With r²SCAN, we obtain for the (010) face of orthorhombic ZnMgLa$_{2}$S$_{5}$ [Cmc2$_{1}$] (terminated by S over S) an average surface stress (f$_{xx}$ + f$_{yy}$)/2 (positive in tension) of 0.9 N/m.

Calculations on the (010) face of monoclinic Zn$_{2}$Sr$_{6}$N [P2$_{1}$/c] (terminated by Sr over Sr) with r²SCAN yield an average surface stress (f$_{xx}$ + f$_{yy}$)/2 (positive in tension) of 0.3 N/m.

Calculations on the (100) surface of NdRh2P2 [P4/nmm] (ending in NdRh2P2 over NdRh2P2) with r²SCAN yield an average surface stress (f$_{xx}$ + f$_{yy}$)/2 (positive in tension) of 2.6 N/m.

Calculations on the (11-20) surface of Cu3VTe3Se [R3m] (ending in half a plane of Cu2Te2 over CuVTeSe) with r²SCAN yield an average surface stress (f$_{xx}$ + f$_{yy}$)/2 (positive in tension) of 0.2 N/m.

With r²SCAN, we obtain for the (110) face of cubic Au$_{2}$MgY [Fm$\bar{3}$m] (terminated by Au2MgY over Au2MgY) an average surface stress (f$_{xx}$ + f$_{yy}$)/2 (positive in tension) of 1.5 N/m.

With r²SCAN, we obtain for the (100) face of cubic Co$_{4}$TiMg [F$\bar{4}$3m] (terminated by a half layer of Mg over 2 Co) an average surface stress (f$_{xx}$ + f$_{yy}$)/2 (positive in tension) of 2.2 N/m.

Calculations on the (101) face of tetragonal Cu$_{4}$Ti$_{2}$Sc [I4/mmm] (terminated by a half layer of Sc over Cu) with r²SCAN yield an average surface stress (f$_{xx}$ + f$_{yy}$)/2 (positive in tension) of 1.6 N/m.

Calculations on the (100) face of marcasite-type FeSe$_{2}$ [Pnnm] (terminated by Se over Fe) with r²SCAN yield an average surface stress (f$_{xx}$ + f$_{yy}$)/2 (positive in tension) of 1.4 N/m.

With r²SCAN, we obtain for the (112) surface of Ti2Ni2Ir2ZnAl [P-4m2] (ending in Ti2Ni2Ir2ZnAl over Ti2Ni2Ir2ZnAl) an average surface stress (f$_{xx}$ + f$_{yy}$)/2 (positive in tension) of 2.7 N/m.

With r²SCAN, we obtain for the (111) face of C15 Al$_{2}$Eu (terminated by a half layer of Al over Eu) an average surface stress (f$_{xx}$ + f$_{yy}$)/2 (positive in tension) of 1.2 N/m.

Calculations on the (100) surface of Sc4GeTe3 [I4/mmm] (ending in Sc4GeTe3 over Sc4GeTe3) with r²SCAN yield an average surface stress (f$_{xx}$ + f$_{yy}$)/2 (positive in tension) of 1.7 N/m.

Calculations on the (01$\bar{1}$2) face of rhombohedral IrCa$_{3}$O$_{6}$ [R$\bar{3}$] (terminated by CaO$_{2}$ over Ca) with r²SCAN yield an average surface stress (f$_{xx}$ + f$_{yy}$)/2 (positive in tension) of -0.5 N/m.